crystal & space group & system & functional & result \\
\hline
trigonal Al3Ca3SbSi2O14 & #150 & - & HSE & calculated band gap 6.00 eV \\
orthorhombic LaOSe & #64 & - & r2SCAN+rVV10 & calculated band gap 0.90 eV \\
tetragonal Al2Fe5B (001) & #140 & - & r²SCAN & work function 4.37 eV \\
orthorhombic calcium stannate & #62 & temperature: 300, mass of: Sn, mass: 91.2 & Boltzmann equation in r2SCAN, with Sn's mass set to 91.2 & mean lattice thermal conductivity at 300 K by the Boltzmann equation in r2SCAN, with one element's mass changed 7.09 W/(m K); lattice thermal conductivity in its best direction at 300 K by the Boltzmann equation in r2SCAN, with one element's mass changed 7.29 W/(m K); lattice thermal conductivity in its worst direction at 300 K by the Boltzmann equation in r2SCAN, with one element's mass changed 6.74 W/(m K); ratio of the best direction's lattice thermal conductivity to the worst's at 300 K by the Boltzmann equation in r2SCAN, with one element's mass changed 1.08; mean lattice thermal conductivity with one isotope of each element at 300 K by the Boltzmann equation in r2SCAN, with one element's mass changed 7.15 W/(m K); mean width of the phonons, as a share of their frequency, at 300 K by the Boltzmann equation in r2SCAN, with one element's mass changed 1.88 % \\
trigonal Al2Ti4ON & #164 & - & r²SCAN & density 4.42 g/cm³; energy above competing phases 38 meV/atom; cohesive energy 5.63 eV/atom; states at Fermi level 0.61 per eV per atom \\
rhombohedral Mg4TeSe3 & #160 & - & DD-r2SCANH with spin-orbit coupling & excess of the least direct gap over the band gap by DD-r2SCANH 0.00 eV \\
TiTe4 & P4/mcc & (110) surface & r2SCAN+rVV10 & surface energy 0.30 J/m2 \\
tetragonal BeZn3Se4 & #121 & temperature: 300 & r²SCAN & lattice thermal conductivity in its best direction at 300 K by the Boltzmann equation in r2SCAN 15.45 W/(m K); mean lattice thermal conductivity with one isotope of each element at 300 K by the Boltzmann equation in r2SCAN 16.19 W/(m K); share of the heat-carrying phonons' scattering that is by four-phonon collisions at 300 K by the Boltzmann equation in r2SCAN 13.0 %; free path beyond which half of the heat is carried at 300 K by the Boltzmann equation in r2SCAN 157.5 nm; lattice thermal conductivity along a at 300 K by the Boltzmann equation in r2SCAN 15.45 W/(m K); lattice thermal conductivity along b at 300 K by the Boltzmann equation in r2SCAN 15.45 W/(m K) \\